Simulation summary

ZrPt3SSe7 in Cm; HSE06 hybrid DFT; calculated band-gap energy: 0.5 eV
LaY3Ag2 in P4/mmm, [110] axis strained uniaxially by +2.4%; BEEF-vdW; D(E) averaged from about 0.2 eV below to about 0.2 eV above E_F: 1.275 states/eV per atom; strain energy per atom: 2.884 meV per atom; uniaxial normal stress (compression negative): 1.361 GPa
Ti2V3Cu in R-3m; TM; mean atomic volume: 14 Å^3/atom
SrMoO3 in Imma, -0.75% uniaxial strain along [001]; HSE06 hybrid DFT; calculated band-gap energy: 0.0 eV
MnPtCu2 in P4/mmm; DFT (PBEsol); ΔE_f: -0.1 eV/atom
delafossite RhPdO2; LAK; D(E) averaged from about 0.2 eV below to about 0.2 eV above E_F: 0.143 states/eV per atom
SrPtH4 in Immm; PET-OMat-S (machine-learned potential); lowest Γ-point phonon frequency excluding acoustic modes (imaginary reported as negative): 76.14 cm-1
HfTi2Zn2Al2 in Cm, Cm site ordering, fraction of unlike pairs = 70%; SevenNet-0 (machine-learned potential); shear modulus (VRH average): 26.22 GPa; Young's modulus (Voigt–Reuss–Hill average): 72.65 GPa; highest Γ-point phonon frequency of the simulation cell: 284.8 cm-1; relative energy vs. Cmmm ordering: -6.671 meV per atom; VRH Poisson's ratio: 0.385; polycrystalline longitudinal sound velocity: 4.610 km/s
Ni6AlTe2 in I4mm; r2SCAN meta-GGA; ΔE_f: -0.3 eV/atom
RhPdNi2Sn2 in P4mm; DFT-LDA; D(E) averaged from about 0.2 eV below to about 0.2 eV above E_F: 0.480 states/eV per atom
Sr2Cu2O5 in Pbam, [100] axis strained uniaxially by -1.2%; HSE06 hybrid DFT (remark: doubtful); calculated band-gap energy: 0.4 eV
La2NiO4 in I4/mmm, +3% uniaxial strain along [001]; HSE06 hybrid DFT (remark: not the ground state); magnetization M: 0.3 μB/atom
FeSbTe in P21/c, +2.25% uniaxial strain along [100]; r2SCAN meta-GGA; mean atomic volume: 21 Å^3/atom
Sr2Cu2SiGe5 in Amm2; DFT (PBEsol); mean atomic volume: 19 Å^3/atom
LaNiBi in P63/mmc; r2SCAN meta-GGA; mean atomic volume: 25 Å^3/atom
BaEuIrZn6 in P3m1, lattice fixed to that of BaCaIrZn6; DFT (PBEsol); magnetization M: 0.8 μB/atom
RbYbBr3 in Pm-3m; DFT (PBEsol) (remark: 4f levels left out); calculated smallest valence-to-conduction band gap at the same k-point: 4.301 eV
K3BiAs6Se12 in P-3, +2% uniaxial strain along [1-100]; DFT (PBEsol); mean atomic volume: 28 Å^3/atom
Hf4TeS in Amm2; r2SCAN meta-GGA; mean atomic volume: 21 Å^3/atom
AgGaClBr3 in P1; DFT (PBEsol); static ε_r: 6
Pb3Hg2S4Se in I-4m2, lattice fixed to that of Cd3Hg2S4Se; r2SCAN meta-GGA; calculated smallest valence-to-conduction band gap at the same k-point: 0.820 eV
MnIrCoSn in F-43m; DFT (PBEsol); magnetization M: 1.3 μB/atom
KGaS2 (potassium thiogallate) in I-42d; DFT (PBEsol); CBM effective mass: 0.34 m₀
delafossite copper gallium oxide in R-3m; HSE06 hybrid DFT; CBM effective mass: 0.46 m₀